{"compound": "scandium-doped tetragonal HfO2 (space group P42/nmc) with Sc on 6.25% of its cation sites and compensating vacancies on 1.56% of its O sites", "system": "εxx = εyy = -2% referred to the polar phase's (111) plane, this phase's own lowest-energy orientation, one SQS realization, Hf30Sc2O63", "method": "DFT (r2SCAN)", "remark": "the same calculation in r2SCAN+rVV10 missed its lab check; the tetragonal cell is distorted, and is tetragonal only on average", "energy relative to the polar orthorhombic Pca2_1 film [meV per formula unit]": 22.7}
{"compound": "polar orthorhombic (Pca21) HfO2 with Y on 6.25% of the cation sites and compensating vacancies on 1.56% of the O sites", "system": "clamped to the polar phase's (111) plane at -2% biaxial strain, in its own lowest orientation, one quasi-random Hf30Y2O63 cell", "method": "DFT (PBEsol)", "remark": "not checked against measurements", "energy relative to the polar orthorhombic Pca2_1 film [meV per formula unit]": -0.7}
{"compound": "orthorhombic antipolar Hf0.5Zr0.5O2 (space group No. 61, Pbca) containing strontium on 3.12% of its cation sites and charge-balancing oxygen vacancies on 1.56% of its O sites", "system": "εxx = εyy = 0% referred to the polar phase's (111) plane, this phase's own lowest-energy orientation, one SQS realization, Zr16Hf15SrO63", "method": "HSE06 on r2SCAN+rVV10 geometries", "remark": "not checked against measurements", "energy relative to the polar orthorhombic Pca2_1 film [meV per formula unit]": -11.0}
{"compound": "gallium-doped tetragonal Hf0.5Zr0.5O2 (space group P42/nmc) with Ga on 12.5% of its cation sites and compensating vacancies on 3.12% of its O sites", "system": "εxx = εyy = 0% referred to the polar phase's (001) plane, this phase's own lowest-energy orientation, one SQS realization, Hf14Zr14Ga4O62", "method": "DFT (PBEsol)", "remark": "the same calculation in r2SCAN+rVV10 missed its lab check; the tetragonal cell is distorted, and is tetragonal only on average", "energy relative to the polar orthorhombic Pca2_1 film [meV per formula unit]": -19.7}
{"compound": "polar o-Hf0.5Zr0.5O2 with 6.25% of the cations replaced by Sn", "system": "εxx = εyy = +2% referred to the polar phase's (001) plane, this phase's own lowest-energy orientation, one SQS realization, Hf15Zr15Sn2O64", "method": "DFT (PBEsol)", "remark": "not checked against measurements", "energy relative to the polar orthorhombic Pca2_1 film [meV per formula unit]": -12.0}
{"compound": "polar o-Hf0.5Zr0.5O2 with 3.12% of the cations replaced by Ba and 1.56% of the O sites left vacant as compensation", "system": "εxx = εyy = +3% referred to the polar phase's (111) plane, this phase's own lowest-energy orientation, one SQS realization, Zr16Hf15BaO63", "method": "HSE06 on r2SCAN+rVV10 geometries", "remark": "not checked against measurements", "energy relative to the polar orthorhombic Pca2_1 film [meV per formula unit]": 0.0}